Pb₂YSbO₆ (space group C2) by r²SCAN => hydrogenic donor ionization energy ED 3.5 meV, aB* of a hydrogen-like donor 41.1 Å, ε_static (point-charge screening) 50.0
Na₃TlLa₃YSe₈ (space group R3̄m) by r²SCAN => hydrogenic donor ionization energy ED 54.9 meV, aB* of a hydrogen-like donor 8.8 Å, hydrogenic acceptor binding energy 34.3 meV, orbit radius of an acceptor-bound hole in the hydrogenic model 13.7 Å, ε_static (point-charge screening) 15.5
sodium hafnate (Na₂HfO₃) (space group C2/m) by r²SCAN => hydrogenic donor ionization energy ED 65.2 meV, aB* of a hydrogen-like donor 9.3 Å, ε_static (point-charge screening) 11.9
Li₃Sr₄CuAs₄ (space group P6₃/mmc) by r²SCAN+rVV10 => hydrogenic donor ionization energy ED 11.4 meV, aB* of a hydrogen-like donor 32.6 Å, ε_static (point-charge screening) 18.5
Lu₃AgCu₂S₆ (space group P31m) by PBEsol => hydrogenic donor ionization energy ED 60.2 meV, aB* of a hydrogen-like donor 7.5 Å, ε_static (point-charge screening) 15.7
InAlO₃ (space group Pnma) by LDA => hydrogenic donor ionization energy ED 14.4 meV, aB* of a hydrogen-like donor 26.6 Å, ε_static (point-charge screening) 18.9
GaSiCN (space group P3m1) by r²SCAN => hydrogenic donor ionization energy ED 43.8 meV, aB* of a hydrogen-like donor 16.5 Å, ε_static (point-charge screening) 9.9
titanite-type CaSi₂O₅ by r²SCAN => hydrogenic donor ionization energy ED 94.92 meV, aB* of a hydrogen-like donor 7.9 Å, ε_static (point-charge screening) 9.7
MgSc2SnO6 (space group R-3) by r²SCAN => hydrogenic donor ionization energy ED 87.31 meV, aB* of a hydrogen-like donor 7.0 Å, ε_static (point-charge screening) 11.9
calcium-ferrite-type CaGa₂O₄ (space group Pnma) by r²SCAN => hydrogenic donor ionization energy ED 26.77 meV, aB* of a hydrogen-like donor 18.6 Å, ε_static (point-charge screening) 14.4
MgHg₂ZnSe₄ (space group I4̄2m) by r²SCAN+rVV10 => hydrogenic donor ionization energy ED 5.5 meV, aB* of a hydrogen-like donor 89.1 Å, ε_static (point-charge screening) 14.8
LiBaCdInSe₄ (space group I4̄) by r²SCAN => hydrogenic donor ionization energy ED 29.7 meV, aB* of a hydrogen-like donor 21.3 Å, ε_static (point-charge screening) 11.4
KGa2AsS2 (space group P-4m2) by r²SCAN+rVV10 => hydrogenic donor ionization energy ED 35.6 meV, aB* of a hydrogen-like donor 19.8 Å, ε_static (point-charge screening) 10.2